Simulation summary

compound; case; method; remark; C_Q(⁶⁷Zn) [MHz]; electric field gradient asymmetry parameter
a-InGaZnO (In:Ga:Zn = 1:2:1); Zn atom (bonded to 4 O at 1.94 to 2.02 Å), defect-free, melt-quenched sample 3; r2SCAN meta-GGA; "such values missed their lab check; a learned potential made the glass; the sign means little, as η is near 1"; -15.7; 0.92